Relaxed structures from a DFT study of Zr at the Σ3 (111)[1-10] symmetric tilt grain boundary in fcc Al

They can include metastable forms and reference structures, such as a clean host or a free molecule. Learned potentials proposed many of the starting structures, and made any amorphous part.

A periodic cell (Al143Zr), relaxed in r2SCAN with the first 12 atoms held:
144
Lattice="8.4739 4.8924 0 -8.4739 4.8924 0 0 0 27.7267" pbc="T T T"
Al -2.119 1.224 0
Al 0.706 1.223 0
Al -6.356 3.67 0
Al -3.531 3.669 0
Al -0.706 3.669 0
Al 2.118 3.669 0
Al 4.943 3.669 0
Al -4.943 6.116 0
Al -2.118 6.116 0
Al 0.706 6.116 0
Al 3.531 6.116 0
Al -0.706 8.562 0
Al -0.707 0.407 2.32
Al -4.942 2.854 2.318
Al -2.118 2.856 2.318
Al 0.707 2.855 2.318
Al 3.535 2.855 2.321
Al -6.354 5.301 2.32
Al -3.528 5.304 2.321
Al -0.705 5.302 2.317
Al 2.121 5.3 2.318
Al 4.945 5.301 2.317
Al -2.117 7.748 2.322
Al 0.705 7.747 2.32
Al -3.525 2.044 4.616
Al -0.701 2.042 4.616
Al 2.127 2.042 4.617
Al -7.764 4.487 4.614
Al -4.936 4.49 4.617
Al -2.112 4.49 4.615
Al 0.714 4.487 4.616
Al 3.539 4.488 4.615
Al 6.361 4.487 4.619
Al -3.524 6.935 4.632
Al -0.702 6.935 4.619
Al 2.124 6.934 4.615
Al -2.116 1.236 6.918
Al 0.706 1.22 6.917
Al -6.358 3.672 6.917
Al -3.528 3.68 6.916
Al -0.69 3.671 6.918
Al 2.129 3.667 6.916
Al 4.949 3.675 6.937
Al -4.944 6.116 6.936
Al -2.111 6.118 6.937
Al 0.718 6.112 6.918
Al 3.54 6.13 6.918
Al -0.705 8.563 6.917
Al 0.719 2.846 9.225
Al -4.944 2.87 9.225
Al -2.108 2.871 9.225
Al 3.527 2.859 9.238
Al -6.372 5.291 9.224
Al -3.529 5.295 9.238
Al -0.681 5.29 9.228
Al 2.138 5.301 9.225
Al 4.947 5.328 9.228
Al 7.758 5.303 9.224
Al 0.704 7.738 9.224
Al -2.105 7.755 9.239
Al -0.695 2.044 11.543
Al 2.086 2.039 11.548
Al -3.52 2.051 11.538
Al -7.762 4.489 11.54
Al -4.96 4.457 11.548
Al -2.077 4.454 11.547
Al 0.721 4.489 11.538
Al 3.524 4.537 11.547
Al 6.378 4.532 11.547
Al -0.654 6.928 11.547
Al 2.128 6.939 11.543
Zr -3.522 6.937 11.643
Al -2.1 1.236 13.886
Al 0.714 1.233 13.888
Al -6.344 3.672 13.888
Al -3.514 3.659 13.88
Al -0.69 3.673 13.887
Al 2.117 3.69 13.88
Al 4.959 3.723 13.942
Al -4.97 6.101 13.944
Al -2.065 6.103 13.942
Al 0.726 6.126 13.886
Al 3.542 6.129 13.887
Al -0.674 8.581 13.882
Al -3.518 2.045 16.209
Al -0.695 2.047 16.21
Al 2.125 2.054 16.208
Al -7.755 4.493 16.21
Al -4.927 4.484 16.208
Al -2.111 4.483 16.206
Al 0.718 4.494 16.209
Al 3.533 4.494 16.206
Al 6.378 4.495 16.205
Al -3.517 6.94 16.241
Al -0.686 6.947 16.206
Al 2.13 6.938 16.21
Al -0.691 0.417 18.514
Al -4.931 2.853 18.515
Al -2.109 2.856 18.514
Al 0.711 2.866 18.515
Al 3.535 2.864 18.506
Al -6.342 5.309 18.509
Al -3.52 5.3 18.506
Al -0.697 5.309 18.506
Al 2.124 5.309 18.514
Al 4.955 5.305 18.506
Al -2.103 7.757 18.503
Al 0.721 7.756 18.514
Al -2.113 1.228 20.816
Al 0.716 1.227 20.814
Al -6.348 3.677 20.814
Al -3.523 3.675 20.815
Al -0.699 3.678 20.816
Al 2.127 3.674 20.815
Al 4.95 3.672 20.808
Al -4.935 6.121 20.809
Al -2.114 6.121 20.808
Al 0.713 6.119 20.816
Al 3.541 6.119 20.816
Al -0.701 8.566 20.816
Al -3.527 2.041 23.115
Al -0.702 2.042 23.115
Al 2.126 2.042 23.117
Al -7.764 4.488 23.114
Al -4.937 4.49 23.117
Al -2.113 4.49 23.118
Al 0.71 4.488 23.115
Al 3.537 4.488 23.118
Al 6.358 4.486 23.118
Al -3.526 6.934 23.121
Al -0.704 6.934 23.118
Al 2.123 6.934 23.115
Al -0.706 0.408 25.409
Al -4.942 2.855 25.41
Al -2.117 2.855 25.411
Al 0.708 2.855 25.41
Al 3.533 2.855 25.414
Al -6.357 5.3 25.413
Al -3.529 5.302 25.414
Al -0.703 5.301 25.413
Al 2.12 5.302 25.411
Al 4.945 5.303 25.413
Al -2.118 7.747 25.414
Al 0.706 7.747 25.409

A periodic cell (Al143Zr), relaxed in r2SCAN with the first 12 atoms held:
144
Lattice="8.4739 4.8924 0 -8.4739 4.8924 0 0 0 27.7267" pbc="T T T"
Al -2.119 1.224 0
Al 0.706 1.223 0
Al -6.356 3.67 0
Al -3.531 3.669 0
Al -0.706 3.669 0
Al 2.118 3.669 0
Al 4.943 3.669 0
Al -4.943 6.116 0
Al -2.118 6.116 0
Al 0.706 6.116 0
Al 3.531 6.116 0
Al -0.706 8.562 0
Al -0.703 0.409 2.318
Al -4.938 2.856 2.321
Al -2.115 2.856 2.318
Al 0.711 2.858 2.321
Al 3.535 2.856 2.317
Al -6.352 5.302 2.317
Al -3.527 5.303 2.317
Al -0.705 5.301 2.316
Al 2.121 5.302 2.317
Al 4.945 5.301 2.316
Al -2.116 7.748 2.319
Al 0.708 7.748 2.318
Al -3.524 2.043 4.613
Al -0.699 2.045 4.613
Al 2.13 2.043 4.616
Al -7.757 4.491 4.611
Al -4.934 4.492 4.616
Al -2.113 4.492 4.612
Al 0.714 4.489 4.613
Al 3.54 4.486 4.612
Al 6.363 4.488 4.614
Al -3.522 6.936 4.617
Al -0.699 6.936 4.614
Al 2.127 6.934 4.613
Al -2.109 1.229 6.92
Al 0.716 1.229 6.919
Al -6.346 3.675 6.919
Al -3.522 3.675 6.917
Al -0.695 3.674 6.918
Al 2.128 3.674 6.917
Al 4.952 3.673 6.921
Al -4.935 6.12 6.931
Al -2.11 6.122 6.921
Al 0.715 6.121 6.92
Al 3.54 6.123 6.918
Al -0.698 8.567 6.915
Al -0.703 0.408 9.221
Al -4.937 2.86 9.215
Al -2.101 2.857 9.221
Al 0.715 2.857 9.215
Al 3.538 2.865 9.229
Al -6.357 5.3 9.23
Al -3.518 5.301 9.229
Al -0.691 5.299 9.221
Al 2.13 5.314 9.221
Al 4.949 5.314 9.221
Al 0.708 7.75 9.221
Al -2.11 7.751 9.216
Al -0.69 2.036 11.525
Al -3.511 2.055 11.524
Al 2.113 2.054 11.512
Al -4.933 4.473 11.512
Al -2.089 4.482 11.53
Al 0.73 4.495 11.524
Al 3.543 4.512 11.53
Al 6.359 4.495 11.525
Al -3.5 6.949 11.514
Al -0.696 6.93 11.525
Al 2.124 6.947 11.525
Al 0.704 9.377 11.529
Al -2.103 1.232 13.871
Al 0.68 1.233 13.871
Al -3.493 3.642 13.869
Al -0.7 3.685 13.87
Al 2.113 3.717 13.869
Al 4.98 3.713 13.869
Zr -4.929 6.125 13.863
Al -2.063 6.127 13.869
Al 0.721 6.125 13.871
Al 3.547 6.114 13.87
Al 2.114 8.536 13.871
Al -0.683 8.576 13.871
Al -0.689 2.033 16.213
Al -3.51 2.055 16.212
Al 2.117 2.058 16.222
Al -4.928 4.475 16.222
Al -2.087 4.482 16.205
Al 0.73 4.496 16.212
Al 3.544 4.514 16.205
Al 6.355 4.493 16.213
Al -3.506 6.946 16.219
Al -0.7 6.927 16.213
Al 2.122 6.949 16.213
Al 0.7 9.374 16.208
Al -0.703 0.406 18.514
Al -4.934 2.863 18.518
Al -2.1 2.859 18.514
Al 0.718 2.858 18.518
Al 3.542 2.866 18.502
Al -6.355 5.301 18.507
Al -3.515 5.304 18.503
Al -0.691 5.299 18.515
Al 2.132 5.314 18.513
Al 4.949 5.315 18.514
Al -2.112 7.75 18.519
Al 0.706 7.751 18.514
Al -2.113 1.229 20.813
Al 0.715 1.227 20.815
Al -6.348 3.675 20.815
Al -3.523 3.675 20.815
Al -0.696 3.674 20.815
Al 2.127 3.674 20.815
Al 4.948 3.673 20.812
Al -4.937 6.119 20.8
Al -2.113 6.118 20.812
Al 0.714 6.118 20.813
Al 3.539 6.122 20.814
Al -0.702 8.565 20.818
Al -3.529 2.041 23.116
Al -0.704 2.042 23.117
Al 2.122 2.039 23.115
Al -7.763 4.488 23.119
Al -4.941 4.488 23.115
Al -2.118 4.487 23.119
Al 0.709 4.485 23.116
Al 3.533 4.485 23.119
Al 6.359 4.487 23.117
Al -3.529 6.932 23.114
Al -0.703 6.933 23.117
Al 2.122 6.932 23.117
Al -0.706 0.409 25.412
Al -4.943 2.854 25.41
Al -2.119 2.855 25.412
Al 0.706 2.854 25.41
Al 3.529 2.852 25.413
Al -6.357 5.299 25.413
Al -3.533 5.3 25.413
Al -0.707 5.301 25.413
Al 2.119 5.3 25.412
Al 4.943 5.299 25.413
Al -2.119 7.746 25.408
Al 0.707 7.747 25.412

A slab (Al143Zr), relaxed in r2SCAN with the first 12 atoms held:
144
Lattice="8.4739 4.8924 0 -8.4739 4.8924 0 0 0 38.86" pbc="T T F"
Al -2.118 1.223 20.611
Al 0.707 1.223 20.611
Al -6.355 3.669 20.611
Al -3.53 3.669 20.611
Al -0.706 3.669 20.611
Al 2.119 3.669 20.611
Al 4.944 3.669 20.611
Al -4.943 6.115 20.611
Al -2.118 6.115 20.611
Al 0.707 6.115 20.611
Al 3.531 6.115 20.611
Al -0.706 8.561 20.611
Al -2.115 1.226 6.698
Al 0.711 1.224 6.698
Al -6.351 3.671 6.696
Al -3.527 3.671 6.698
Al -0.703 3.671 6.698
Al 2.123 3.671 6.698
Al 4.947 3.671 6.698
Al -4.939 6.118 6.698
Al -2.114 6.118 6.699
Al 0.709 6.117 6.698
Al 3.535 6.118 6.698
Al -0.703 8.563 6.698
Al -3.527 2.04 9.033
Al -0.703 2.04 9.034
Al 2.122 2.04 9.033
Al -7.764 4.486 9.033
Al -4.94 4.486 9.032
Al -2.114 4.486 9.033
Al 0.709 4.487 9.033
Al 3.534 4.486 9.034
Al 6.36 4.486 9.033
Al -3.527 6.933 9.033
Al -0.702 6.933 9.033
Al 2.122 6.933 9.033
Al -2.119 2.853 11.343
Al 0.706 2.853 11.344
Al 3.53 2.853 11.343
Al -6.356 5.299 11.342
Al -3.531 5.299 11.345
Al -0.706 5.299 11.343
Al 2.118 5.3 11.345
Al 4.943 5.299 11.344
Al 7.768 5.299 11.345
Al -2.119 7.746 11.343
Al 0.706 7.746 11.345
Al 3.53 7.746 11.342
Al -2.117 1.224 13.666
Al 0.708 1.222 13.666
Al -6.354 3.669 13.667
Al -3.529 3.669 13.668
Al -0.704 3.67 13.667
Al 2.121 3.669 13.666
Al 4.945 3.67 13.667
Al -4.942 6.116 13.668
Al -2.116 6.116 13.668
Al 0.707 6.115 13.667
Al 3.532 6.117 13.666
Al -0.706 8.562 13.667
Al -3.525 2.04 15.985
Al -0.7 2.041 15.983
Al 2.123 2.041 15.985
Al -7.763 4.487 15.984
Al -4.939 4.487 15.984
Al -2.112 4.487 15.984
Al 0.712 4.488 15.984
Al 3.536 4.487 15.983
Al 6.362 4.487 15.984
Al -3.525 6.934 15.984
Al -0.699 6.934 15.984
Al 2.124 6.933 15.983
Al -2.119 2.852 18.285
Al 0.706 2.852 18.289
Al 3.529 2.853 18.285
Al -6.358 5.298 18.285
Al -3.532 5.298 18.282
Al -0.707 5.299 18.286
Al 2.117 5.3 18.287
Al 4.942 5.3 18.289
Al 7.767 5.298 18.287
Al -2.119 7.745 18.286
Al 0.704 7.744 18.288
Al 3.529 7.744 18.285
Al -0.706 0.408 22.941
Al -4.94 2.854 22.937
Al -2.118 2.856 22.94
Al 0.709 2.853 22.937
Al 3.534 2.852 22.94
Al -6.353 5.301 22.937
Al -0.706 5.3 22.939
Al 2.119 5.299 22.941
Al 4.945 5.302 22.937
Al -2.118 7.745 22.939
Al 0.705 7.745 22.933
Al -3.529 5.301 22.956
Al -3.53 2.042 25.235
Al -0.694 2.035 25.243
Al 2.122 2.036 25.235
Al -4.952 4.478 25.249
Al 0.713 4.476 25.242
Al 3.535 4.496 25.243
Al 6.352 4.494 25.242
Al -0.708 6.929 25.237
Al 2.108 6.928 25.241
Al 0.7 9.368 25.241
Al -2.109 4.48 25.251
Al -3.529 6.94 25.251
Al -2.11 1.234 27.562
Al 0.711 1.208 27.563
Al -3.529 3.649 27.553
Al -0.691 3.659 27.578
Al 2.134 3.67 27.562
Al 4.943 3.686 27.578
Al -4.958 6.125 27.553
Al -2.104 6.123 27.55
Al 0.701 6.102 27.562
Al 3.522 6.126 27.563
Al -0.72 8.563 27.562
Al 2.1 8.55 27.578
Al -2.1 2.823 29.908
Al 0.71 2.853 29.886
Al 3.515 2.884 29.908
Al -6.389 5.296 29.906
Zr -3.53 5.3 29.914
Al -0.671 5.302 29.908
Al 2.118 5.301 29.895
Al 4.945 5.302 29.886
Al 7.769 5.298 29.895
Al 0.702 7.743 29.887
Al 3.512 7.717 29.906
Al -2.098 7.774 29.908
Al -0.716 2.029 32.237
Al -7.767 4.5 32.238
Al 0.712 4.5 32.239
Al 3.519 4.479 32.237
Al 6.372 4.48 32.24
Al 2.133 6.922 32.238
Al 2.108 2.045 32.277
Al -4.977 4.463 32.313
Al -2.079 4.463 32.31
Al -0.685 6.942 32.278
Al 4.945 6.916 32.277
Al -3.529 6.974 32.31

A slab (Al143Zr), relaxed in r2SCAN with the first 12 atoms held:
144
Lattice="8.4739 4.8924 0 -8.4739 4.8924 0 0 0 38.86" pbc="T T F"
Al -2.118 1.223 20.611
Al 0.707 1.223 20.611
Al -6.355 3.669 20.611
Al -3.53 3.669 20.611
Al -0.706 3.669 20.611
Al 2.119 3.669 20.611
Al 4.944 3.669 20.611
Al -4.943 6.115 20.611
Al -2.118 6.115 20.611
Al 0.707 6.115 20.611
Al 3.531 6.115 20.611
Al -0.706 8.561 20.611
Zr -4.926 6.124 6.635
Al -2.102 1.232 6.683
Al 0.68 1.228 6.662
Al -3.49 3.643 6.663
Al -0.697 3.684 6.741
Al 2.117 3.717 6.663
Al 4.978 3.717 6.665
Al -2.059 6.12 6.665
Al 0.723 6.124 6.683
Al 3.549 6.115 6.741
Al 2.111 8.536 6.662
Al -0.68 8.576 6.742
Al -0.677 2.023 9.042
Al 2.137 2.046 9.009
Al -3.5 2.073 9.041
Al -4.927 4.496 9.009
Al -2.078 4.479 9.032
Al 0.752 4.493 9.041
Al 3.547 4.521 9.032
Al 6.343 4.492 9.044
Al -3.518 6.938 9.011
Al -0.705 6.916 9.044
Al 2.12 6.963 9.042
Al 0.697 9.371 9.032
Al -4.931 2.872 11.341
Al -2.095 2.858 11.348
Al 0.729 2.854 11.341
Al 3.543 2.87 11.336
Al -6.353 5.301 11.337
Al -3.51 5.302 11.336
Al -0.685 5.3 11.349
Al 2.135 5.317 11.348
Al 4.954 5.317 11.349
Al -2.114 7.748 11.342
Al 7.771 5.294 11.35
Al 0.704 7.751 11.35
Al -4.932 6.121 13.648
Al -2.107 1.229 13.663
Al 0.721 1.227 13.662
Al -6.344 3.679 13.662
Al -3.518 3.679 13.666
Al -0.688 3.673 13.667
Al 2.134 3.674 13.666
Al 4.953 3.674 13.664
Al -2.109 6.12 13.664
Al 0.717 6.122 13.663
Al 3.543 6.128 13.667
Al -0.699 8.565 13.671
Al -3.522 2.043 15.982
Al -0.698 2.043 15.983
Al 2.13 2.041 15.978
Al -7.756 4.49 15.981
Al -4.935 4.492 15.978
Al -2.11 4.491 15.984
Al 0.715 4.489 15.982
Al 3.541 4.487 15.984
Al 6.366 4.491 15.983
Al -3.522 6.935 15.98
Al -0.695 6.936 15.983
Al 2.127 6.935 15.983
Al -0.704 0.408 18.286
Al -4.941 2.854 18.285
Al -2.116 2.854 18.288
Al 0.708 2.855 18.285
Al 3.533 2.854 18.288
Al -6.354 5.3 18.286
Al -3.53 5.301 18.288
Al -0.704 5.301 18.287
Al 2.121 5.301 18.288
Al 4.946 5.3 18.287
Al -2.115 7.747 18.284
Al 0.708 7.747 18.286
Al -0.704 0.409 22.938
Al -4.941 2.855 22.939
Al -2.116 2.854 22.939
Al 0.709 2.854 22.939
Al 3.534 2.856 22.937
Al -6.353 5.301 22.937
Al -3.527 5.301 22.937
Al -0.703 5.301 22.938
Al 2.12 5.301 22.939
Al 4.946 5.302 22.938
Al -2.114 7.748 22.938
Al 0.709 7.747 22.938
Al -3.531 2.038 25.246
Al -0.706 2.037 25.245
Al 2.119 2.038 25.246
Al -4.943 4.484 25.246
Al -2.119 4.484 25.246
Al 0.706 4.484 25.246
Al 3.531 4.484 25.246
Al 6.356 4.484 25.245
Al -3.53 6.931 25.245
Al -0.706 6.93 25.245
Al 2.118 6.931 25.245
Al 0.706 9.376 25.245
Al -2.117 1.223 27.568
Al 0.707 1.223 27.568
Al -6.355 3.669 27.568
Al -3.53 3.669 27.57
Al -0.706 3.67 27.569
Al 2.119 3.67 27.57
Al 4.945 3.67 27.568
Al -4.942 6.115 27.567
Al -2.116 6.116 27.568
Al 0.707 6.116 27.568
Al 3.532 6.115 27.569
Al -0.704 8.562 27.568
Al -0.702 0.409 29.88
Al -4.939 2.855 29.879
Al -2.114 2.855 29.88
Al 0.709 2.856 29.879
Al 3.534 2.856 29.877
Al -6.352 5.301 29.877
Al -3.526 5.301 29.877
Al -0.701 5.302 29.879
Al 2.122 5.303 29.88
Al 4.948 5.303 29.879
Al -2.114 7.749 29.878
Al 0.71 7.748 29.88
Al -3.524 2.041 32.216
Al -0.7 2.041 32.216
Al 2.124 2.042 32.209
Al -7.762 4.487 32.214
Al -4.937 4.487 32.209
Al -2.111 4.487 32.213
Al 0.712 4.488 32.216
Al 3.537 4.489 32.213
Al 6.361 4.488 32.216
Al -3.524 6.934 32.21
Al -0.7 6.933 32.216
Al 2.124 6.934 32.216
